Simulation summary

## In3Al4P6As in Cm
r²SCAN results
unit-cell parameter a: 13.31 angstrom
unit-cell edge length b: 4.018 angstrom
lattice constant c: 12.08 angstrom

## tetragonal Sn2Pd9Pt in P4/mmm, #123, Bi-for-Sn substitution, 1-in-4 replacement
r²SCAN results
unit-cell parameter a: 4.013 angstrom
lattice constant c: 11.82 angstrom
average bond length at the dopant site (12 nearest neighbors): 2.854 angstrom
relative change in volume per atom: 1.224 %

## full-Heusler SnCo2Mn, Pd-for-Mn substitution, 1-in-8 replacement
r²SCAN results
unit-cell parameter a: 5.968 angstrom
average bond length at the dopant site (8 nearest neighbors): 2.592 angstrom
relative change in volume per atom: 0.879 %

## trigonal Co9Ir5 in P3m1, #156, Au-for-Ir substitution (site 3 of 5), 6.67% Au doping
PBEsol results
unit-cell parameter a: 2.617 angstrom
lattice constant c: 28.52 angstrom
average bond length at the dopant site (12 nearest neighbors): 2.633 angstrom
relative change in volume per atom: 0.674 %

## trigonal W7Ti2 in P-3m1, #164
r²SCAN results
unit-cell parameter a: 4.478 angstrom
lattice constant c: 8.190 angstrom

## Ba2ScSbO6 in Fm-3m, Sn substituting for Sb, 1 in 4
r²SCAN results
unit-cell parameter a: 8.247 angstrom
average bond length at the dopant site (6 nearest neighbors): 2.064 angstrom
relative change in volume per atom: 0.964 %

## Al5As4P in I-4
HSE06 results
unit-cell parameter a: 8.907 angstrom
lattice constant c: 5.634 angstrom
D_calc: 3.459 g/cm^3
⟨dNN⟩: 2.416 angstrom
average distance between P and its 4 nearest neighbours: 2.381 angstrom

## Ti2Pt2SSe7 in P3m1, Sb substituting for Se (site 6 of 7), 1 in 21
r²SCAN+D3(BJ) results
unit-cell parameter a: 3.634 angstrom
lattice constant c: 22.46 angstrom
average bond length at the dopant site (3 nearest neighbors): 2.793 angstrom
relative change in volume per atom: -0.405 %

## cubic InNb3 in Pm-3n, #223, Re-for-In substitution, 1-in-8 replacement
r²SCAN results
unit-cell parameter a: 5.289 angstrom
average bond length at the dopant site (12 nearest neighbors): 2.888 angstrom
relative change in volume per atom: -0.989 %

## monoclinic GeSiO4 in P2_1/c, #14
r²SCAN results
unit-cell parameter a: 5.104 angstrom
unit-cell edge length b: 4.308 angstrom
lattice constant c: 5.104 angstrom
D_calc: 5.335 g/cm^3
⟨dNN⟩: 1.783 angstrom
∠(a, c) of the conventional cell: 114.0 °

## In4S3Se3 in Pm, Ge substituting for In (site 3 of 8), 1 in 16
rVV10 results
unit-cell parameter a: 9.971 angstrom
unit-cell edge length b: 3.964 angstrom
lattice constant c: 13.56 angstrom
average bond length at the dopant site (6 nearest neighbors): 2.728 angstrom
relative change in volume per atom: 0.729 %

## Sc4As2SeS in P2/m
r²SCAN results
unit-cell parameter a: 6.627 angstrom
unit-cell edge length b: 3.827 angstrom
lattice constant c: 6.632 angstrom